Computed values

crystal  symmetry  system  theory  remark  result
Si30C10O55H30 supercell representing OSG (SiCOH) with 1 terminal methyl per 3 Si  -  one Cl2 molecule, transition-state structure in one cell's limiting constriction, whose centre lies 0.96 Å from the nearest atom of the undistorted network, shortest contact 2.58 Å from guest Cl to host H  r²SCAN+rVV10  the glass is a bond-switching model; a lower path may be missing  Bader charge of the molecule 0.00 e; bond length in the molecule 1.978 Å; largest displacement of an atom of the glass 3.42 Å; strain energy of the glass 0.59 eV
one Ir atom on free-standing monolayer h-BN with a four-atom hole (one N and its three neighbours) whose 6 rim atoms each carry one H  -  -  RPBE on r²SCAN+rVV10 geometries  the same calculation in r2SCAN+rVV10 missed its lab check; a lower state that displaces an atom of the sheet isn't counted  binding energy (at its deepest site, against the free atom, positive if bound) 0.69 eV; energy relative to an adatom on the pristine sheet (at its deepest site) -0.45 eV
interstitial N inside the layer in free-standing monolayer ZrNCl (β)  -  -  r²SCAN+rVV10+SOC  one charge is never the lowest in HSE06 (negative U); such values missed their lab check  transition level above valence band (+1/0) 0.86 eV; transition level below conduction band (+1/0) 1.34 eV; transition level relative to the vacuum level (+1/0) -6.09 eV; transition level above valence band (0/-1) 1.07 eV; transition level below conduction band (0/-1) 1.12 eV; transition level relative to the vacuum level (0/-1) -5.88 eV
Ta3N5  #63  Cl_{N}, Wyckoff position 8f, coordinated by 3 Ta at 2.01 Å on average  DD-RSH-CAM  -  distance from the Cl atom to its nearest neighbour, Ta (charge +2) 2.45 Å; displacement of the Cl atom from the lattice site (charge +2) 0.91 Å
gas-phase reaction BH2(OMe) → BH + MeOH  -  -  transition-state theory on ωB97M-V//PBE0-D3(BJ)  not checked against measurements; the saddle lies below the separated products  log10 of the high-pressure rate constant in s⁻¹ (200 °C) -37.5; log10 of the high-pressure rate constant in s⁻¹ (300 °C) -27.9; log10 of the high-pressure rate constant in s⁻¹ (400 °C) -21.5
gaseous TeBr3  -  name: tellurium tribromide  ωB97X-D3(BJ)  -  zero-point energy 0.059 eV
clean α-Al2O3(0001) surface  -  C atom (bonded to 2 H, O and C; one of 4 alike) of intact adsorbed Si(OEt)4, adsorbate coverage of 0.73 per nm²  r²SCAN+rVV10  -  shortest bond length C-H 1.09 Å; longest bond length C-H 1.10 Å; bond length C-O 1.44 Å; bond length C-C 1.51 Å; height above the adsorbate-free surface's top heavy atom 2.8 Å
reaction Mo((CH3)3CN)2N* → Mo((CH3)3CN)2* + N* on Mo/N-terminated β-Mo2N(001)  -  -  rev-vdW-DF2  the program warned about an electronic state  Mo-N distance in the transition state (breaking bond) 3.31 Å; magnitude of the transition state's imaginary frequency (rigid slab) 86 cm-1; net Bader charge on the adsorbate in the transition state -1.63 e; zero-point correction to the forward barrier -0.03 eV
gaseous Hf(NH2)(NMe2)3  -  -  PBE0-D3(BJ)  -  shortest Hf-N distance (centre to ligand) 2.031 Å; longest Hf-N distance (centre to ligand) 2.049 Å; intrinsic atomic orbital charge on the central Hf 1.39 e; Bader charge on the central Hf 2.46 e
InGaZnO4  #10  nearest-neighbor Vac_{Ga}–Sn_{Ga} pair, Ga and Zn ordered in rows, charge -1, spin 1/2, about C1 symmetry, nucleus: Zn with 4 O at 1.96 to 1.99 Å, 1.99 Å from the atom with the most spin  hybrid DFT (HSE06)  this charge is never the stable one; the isotropic part lacks core polarization  isotropic ⁶⁷Zn hyperfine coupling a -16.0 MHz; axial ⁶⁷Zn hyperfine coupling b (A∥ = a + 2b) -1.29 MHz
silicon dangling bond with back bonds to two oxygen atoms and one silicon atom near the interface of SiO2 with Si0.75Ge0.25(110) strained to match the silicon lattice  -  1.4 Å into the amorphous SiO2 from interface 1, total charge 0, reaction: Si-H → bare Si + H on a nearby anion  r²SCAN + transition-state theory with a kT/h prefactor  one path at one site in one model; the same calculation in HSE06 missed its lab check  log10 of the zero-point-corrected forward rate per second (at 125 °C) -29.0; log10 of the zero-point-corrected forward rate per second (at 400 °C) -11.6; log10 of the zero-point-corrected reverse rate per second (at 125 °C) 4.3; log10 of the zero-point-corrected reverse rate per second (at 400 °C) 8.1
one Li atom on free-standing monolayer 1H-WS2 with a vacancy of one W and all its six S neighbours  -  -  r²SCAN+rVV10  this method missed its lab check; the empty opening is metastable  binding energy (at its deepest site, against the free atom, positive if bound) 3.65 eV; energy relative to the free atom (at the transition state for passing through) -3.64 eV; energy relative to bulk Li (at its deepest site) -2.03 eV; energy relative to bulk Li (at the transition state for passing through) -2.02 eV; energy relative to an adatom on the pristine sheet (at its deepest site) -2.20 eV; energy relative to an adatom on the pristine sheet (at the transition state for passing through) -2.19 eV
gas-phase fragmentation of the YBr2⁻ anion to YBr⁻ and atomic bromine  -  -  ωB97M-V//ωB97X-D3(BJ)  not checked against measurements  dissociation energy at 0 K 5.26 eV
OH-terminated amorphous SiO2 (4.1 OH nm⁻²)  -  reaction hexyne → C6H10(HO)* (in which the surface's Si-O bond parts, with what it took from the surface in brackets; hexyne = 3-hexyne), 10 Pa gas pressure, 1.45 nm² cell  transition-state theory on ωB97M-V//r²SCAN+rVV10  r2SCAN+rVV10 missed its lab check on sticking probabilities; one patch of a glass that a learned potential made; the slab has a lower form; with estimated vibrations  log10 of the net rate per site in s⁻¹, ignoring competing reactions (150 °C) -16.3; log10 of the net rate per site in s⁻¹, ignoring competing reactions (250 °C) -13.4; log10 of the net rate per site in s⁻¹, ignoring competing reactions (350 °C) -11.5; log10 of the net rate per site in s⁻¹, ignoring competing reactions (450 °C) -10.1
CoSi2  #225  Rh_{Si}  DFT (r2SCAN)  not checked against measurements  formation energy relative to that of Rh's most stable site (extreme Co-rich limit, where a native defect costs no energy) 1.26 eV; formation energy relative to that of Rh's most stable site (extreme Si-rich limit, where a native defect costs no energy) 2.67 eV; formation energy relative to that of Rh's most stable site (chemical potentials midway between their two extremes) 1.96 eV
the reaction cyclo[C(CHC)CHCHCHCH]* → CHCHCHC(CH)CHC* on Ru(0001) precovered with 3.9 O per nm²  -  1.02 nm² cell  RPBE//rev-vdW-DF2  not checked against measurements; the layer rearranges into a higher form than its reference, and a lower one may exist  reaction energy (each species adsorbed separately) 0.71 eV
reaction 3 IrCl(CO)3(g) + 13/6 Si3H8(g) → Ir3Si5(s) + 3/2 SiCl2(g) + 9 CO(g) + 26/3 H2(g)  -  -  RPBE//rev-vdW-DF2  this method missed its lab check, putting depositions too far uphill  electronic reaction energy 0.72 eV; reaction free energy with each gas at 1 bar (200 °C) -7.90 eV; reaction free energy with each gas at 1 bar (300 °C) -9.51 eV; reaction free energy with each gas at 1 bar (400 °C) -11.11 eV
amorphous InGaZnO_x (In/Ga/Zn molar ratio 4/1/1)  -  O atom (bonded to 4 In; 2.67 Å from the defect) at an O vacancy holding two H (charge 0; as two H on metals; the missing O was bonded to 3 In and 1 Ga; nearest metals In at 2.2 Å, In at 2.2 Å, In at 2.2 Å, Ga at 2.3 Å and In at 3.1 Å)  LAK on r²SCAN geometries  such values missed their lab check; a learned potential made the glass  quadrupole coupling C_Q of ¹⁷O -1.93 MHz
short-circuited capacitor of tetragonal P42/nmc HfO2(100) with Ti-terminated TiN(111) electrodes  -  8 cation planes thick, clamped to the polar phase's lattice, pseudocubic indices, fourfold axis in the plane along the polar phase's long axis, rock-salt TiN strained to fit the film, abrupt single-domain model  PBEsol on r²SCAN+rVV10 geometries  not checked against measurements  out-of-plane electric field in the film (magnitude) 0.0 MV/cm
RhH(CO)4 adsorbed on Rh(111)  -  -  RPBE//rev-vdW-DF2  the same calculation in rev-vdW-DF2 missed its lab check; a bond is so stretched that an adsorbate may be little more than its pieces; some starts fell apart, so it may be short-lived  adsorption energy (negative if bound) -2.00 eV; formation energy (against Rh(s), CH4(g), H2O(g) and H2(g)) 6.67 eV
gaseous Ir(hfac)(C2H4)  -  name: (ethylene)(hexafluoroacetylacetonato)iridium  ωB97X-D3(BJ)  -  Hirshfeld charge on the Ir atom 0.22 e; Hirshfeld charge on the hexafluoroacetylacetonato ligand -0.18 e; Hirshfeld charge on the ethylene ligand -0.04 e
TiC  Fm-3m  randomly placed Si atoms on Ti sites, 2.9 per 100 lattice sites, or 6% of the Ti sites  LDA on PBEsol geometries  -  density of states at the Fermi level 0.14 states/(eV atom)
freestanding (110)-oriented cubic Fm-3m HfO2 thin film with a thickness of 3 cation layers  -  pristine surface, fixed symmetry  r²SCAN+rVV10  not checked against measurements; keeps its phase only while its symmetry is held  mean cation Bader charge in cation layer 1 (counted from the surface, mean of both faces) 2.62 e; mean cation Bader charge in cation layer 2 (counted from the surface, mean of both faces) 2.69 e
RuF3 adsorbed on the Al-terminated (100) face of RuAl after preadsorption of 5.6 CH3 species per nm²  -  surface cell area 1.07 nm²  rev-vdW-DF2  this method missed its lab check on clean surfaces; the layer rearranges into a higher form than its reference, and a lower one may exist  adsorption energy (negative if bound) -6.97 eV
BF3_ads on iridium (111)  -  -  r²SCAN+rVV10//rev-vdW-DF2  the same calculation in rev-vdW-DF2 missed its lab check on binding energies  harmonic free energy of adsorption at 10 Pa (200 °C) 0.71 eV; harmonic free energy of adsorption at 10 Pa (300 °C) 0.91 eV; harmonic free energy of adsorption at 10 Pa (400 °C) 1.11 eV
a-Si:H with 10 at.% H (H12Si108 model)  -  reaction Si-H + HF → Si-F + H2 of one molecule with one Si-H bond, at one 1.49 Å bond picked for a low transition state, with the attacked Si bonded to H at 1.49, H at 1.49, Si at 2.30 and Si at 2.30 Å, and the leaving H to Si at 1.49 Å, the 2nd of 2 such  r²SCAN+rVV10  barely checked against measurements; a learned potential made the glass; other bonds change too; probably about 0.2 eV too low, to judge by coupled cluster on molecules; the highest of 2 saddles  activation barrier (from the molecule's lowest state beside the bond) 1.45 eV
polar orthorhombic (Pca21) HfO2 with Fe on 18.8% of the cation sites and compensating vacancies on 4.69% of the O sites  -  stress-free, one quasi-random Hf26Fe6O61 cell, uniform polarization reversal with oxygen crossing the cation planes, through Pbcm  HSE06 on r²SCAN+rVV10 geometries  not checked against measurements; an electronic state is unsure  switching barrier 191.1 meV per formula unit
[ZrBr(OH)3(H2O)2](aq)  -  distorted octahedron, spin multiplicity 1  B3LYP-D4/C-PCM with no outer waters  -  highest harmonic wavenumber 3845 cm-1
Ge  #227  germanium vacancy at the 90° Shockley partial dislocation core, Burgers vector 1/6⟨112⟩, line along ⟨110⟩, glide plane (111), core structure: glide set, with the double-period reconstruction, one defect per 16.1 Å of line  DFT (r2SCAN)  this method missed its lab check in Si  binding energy to the dislocation (positive if they attract, Fermi level at mid-gap, charge -1 at the core and -2 in the bulk) 1.47 eV; binding energy to the dislocation (positive if they attract, charge 0) 1.47 eV; binding energy to the dislocation (positive if they attract, charge -1) 1.44 eV; binding energy to the dislocation (positive if they attract, charge -2) 1.37 eV
CH3CH(CH2)NC(CH3)NCH(CH3)CH3 on Co/Si-terminated CoSi(100)  -  -  rev-vdW-DF2  this method missed its lab check  formation energy (against CH4(g), NH3(g) and H2(g)) 4.93 eV
non-resonant production of the Co⁺/S⁻ ion pair by electron impact on gaseous CoS  -  -  CCSD(T)//ωB97X-D3(BJ)  not checked against measurements  thermochemical threshold energy at 0 K 9.19 eV
C  #227  PKA on the C sublattice, PKA bonded to 4 C, 184-atom supercell, T = 0 K, recoil about 3° off [100] and 52° from the direction to a bonded neighbor, impact parameter 0.2 Å with the C atom 3.5 Å ahead  r²SCAN molecular dynamics  not checked against measurements  threshold displacement energy (for any lasting damage) 31.1 eV; threshold displacement energy (for a Frenkel pair, not necessarily of the struck atom) 31.1 eV